HSE06 run on Nb2WTiC4 (P3m1) finished: density of states within about 0.2 eV of the Fermi level = 0.363 states/eV per atom
HSE06 run on ordered YTe₀.₅Se₀.₅ (R3m), +1.5% axial strain in the [112̄0] direction finished: density of states within about 0.2 eV of the Fermi level = 0.101 states/eV per atom, energy relative to the unstrained cell = 1.613 meV/atom, uniaxial stress, positive in tension = 1.303 GPa
PBEsol run on Pd₄TaW (P4/mmm) finished: density of states within about 0.2 eV of the Fermi level = 0.730 states/eV per atom, shear modulus (Hill average) = 85.79 GPa, Young's modulus (Hill average) = 228.1 GPa, elastic constant C11 = 368.9 GPa, elastic constant C12 = 101.5 GPa, elastic constant C13 = 189.7 GPa
HSE06 run on Al₂ZnZr₂ (I4/mmm) finished: density of states within about 0.2 eV of the Fermi level = 0.577 states/eV per atom
r²SCAN+D3(BJ) run on TaWSe3Te (P3m1), +3% shear strain between [0001] and [1-100] finished: density of states within about 0.2 eV of the Fermi level = 0.489 states/eV per atom, energy relative to the unstrained cell = 0.754 meV/atom, shear stress = 0.324 GPa
HSE06 run on CuIn₂Nb (P4/mmm) finished: density of states within about 0.2 eV of the Fermi level = 0.200 states/eV per atom, mean Fermi velocity = 7.813 10⁵ m/s, shear modulus (Hill average) = 65.30 GPa, Young's modulus (Hill average) = 165.8 GPa, elastic constant C11 = 198.7 GPa, elastic constant C12 = 70.68 GPa
BEEF-vdW run on LaPt₂Y (Amm2) finished: density of states within about 0.2 eV of the Fermi level = 0.694 states/eV per atom, mean Fermi velocity = 4.679 10⁵ m/s
r2SCAN run on CaGeIr₂Si (I4mm), ε_biax = +2% in the (100) plane, all other strains zero finished: density of states within about 0.2 eV of the Fermi level = 0.252 states/eV per atom, energy relative to the unstrained cell = 12.75 meV/atom, mean in-plane stress, positive in tension = 5.606 GPa
SG4 run on VZnZr (P4/nmm), 2.5 GPa finished: density of states within about 0.2 eV of the Fermi level = 0.956 states/eV per atom
HSE06 run on GaZn₅Zr (P4/mmm) finished: density of states within about 0.2 eV of the Fermi level = 0.454 states/eV per atom
AM05 run on Ag₄In₃Sn (P6̄m2) (remark: doubtful) finished: density of states within about 0.2 eV of the Fermi level = 0.437 states/eV per atom
rVV10 run on CaPt₂Ti₂ (I4/mmm) finished: density of states within about 0.2 eV of the Fermi level = 0.678 states/eV per atom
MS1 run on MnPb2 (I4/mcm), +3% shear strain between [110] and [001] finished: density of states within about 0.2 eV of the Fermi level = 0.547 states/eV per atom, largest spin moment on one atom = 4.025 μB
r²SCAN+rVV10 run on ReS₃SeV (P3m1) finished: density of states within about 0.2 eV of the Fermi level = 0.883 states/eV per atom
PBEsol+U run on Zr2Ti3VO2 (Imm2), -2.4% uniaxial strain along [010] finished: density of states within about 0.2 eV of the Fermi level = 0.613 states/eV per atom
r2SCAN run on Sn2Si3 (Imm2), at 4.5 GPa finished: density of states within about 0.2 eV of the Fermi level = 0.060 states/eV per atom
SG4 run on Cu₄InMg (F4̄3m) finished: density of states within about 0.2 eV of the Fermi level = 0.447 states/eV per atom
r2SCAN run on GeLaNiSn₂ (I4mm) finished: density of states within about 0.2 eV of the Fermi level = 0.278 states/eV per atom, Drude plasma energy (mean over directions) = 4.048 eV, Drude plasma energy (in the basal plane) = 4.692 eV, Drude plasma energy (along c) = 2.263 eV, resistivity times mean free path, ρλ (mean over directions) = 23.34 10⁻¹⁶ Ω m², resistivity times mean free path, ρλ (in the basal plane) = 17.64 10⁻¹⁶ Ω m²
HSE06 run on Ti₃Y (Cmcm), cell parameters taken from ScTi₃ finished: density of states within about 0.2 eV of the Fermi level = 0.597 states/eV per atom
vdW-DF3-opt2 run on BaYZn₄ (Immm) finished: density of states within about 0.2 eV of the Fermi level = 0.744 states/eV per atom
LDA run on Zr4Au (I4/mmm) finished: density of states within about 0.2 eV of the Fermi level = 0.925 states/eV per atom
OFR2 run on CaGa3Al (I4mm), on the lattice of BaGa3Al finished: density of states within about 0.2 eV of the Fermi level = 0.282 states/eV per atom
HSE12 run on CuMg₂Zr (P4/mmm) finished: density of states within about 0.2 eV of the Fermi level = 0.578 states/eV per atom, mean Fermi velocity = 6.006 10⁵ m/s
WC run on W2Ti3C5 (P-6m2) finished: density of states within about 0.2 eV of the Fermi level = 0.652 states/eV per atom, spin polarisation near the Fermi level = 6.76 %, largest spin moment on one atom = 0.294 μB
LDA run on AgAuLaPd (Pmmm), cell parameters taken from LaRhPdAu finished: density of states within about 0.2 eV of the Fermi level = 0.719 states/eV per atom, mean Fermi velocity = 3.956 10⁵ m/s
HSE06 run on WZn2Ga (P4/mmm) finished: density of states within about 0.2 eV of the Fermi level = 0.423 states/eV per atom, mean Fermi velocity = 5.432 10⁵ m/s, shear modulus (Hill average) = 64.34 GPa, Young's modulus (Hill average) = 169.5 GPa, elastic constant C11 = 207.8 GPa, elastic constant C12 = 128.1 GPa
LDA run on InPd₇ (Fm3̄m) (remark: doubtful) finished: density of states within about 0.2 eV of the Fermi level = 1.314 states/eV per atom
HISS run on Mg₂NiPd (P4/mmm) finished: density of states within about 0.2 eV of the Fermi level = 0.236 states/eV per atom
LDA run on L12 Rh₃Ta, -1.2% axial strain in the [110] direction finished: density of states within about 0.2 eV of the Fermi level = 0.509 states/eV per atom, mean Fermi velocity = 5.515 10⁵ m/s, energy relative to the unstrained cell = 2.984 meV/atom, uniaxial stress, positive in tension = -5.986 GPa
HSEsol+SOC run on ordered Ti₁.₅Zr₀.₅CAs (P3m1) finished: density of states within about 0.2 eV of the Fermi level = 0.531 states/eV per atom
PBEsol+SOC run on MgRu₂V (P4/mmm) finished: density of states within about 0.2 eV of the Fermi level = 0.690 states/eV per atom, mean Fermi velocity = 3.680 10⁵ m/s
r2SCAN run on Br₅ClCs₂Rh (I4mm) finished: density of states within about 0.2 eV of the Fermi level = 0.778 states/eV per atom, spin polarisation near the Fermi level = -80.58 %, shear modulus (Hill average) = 5.16 GPa, Young's modulus (Hill average) = 13.53 GPa, elastic constant C11 = 21.74 GPa, elastic constant C12 = 5.24 GPa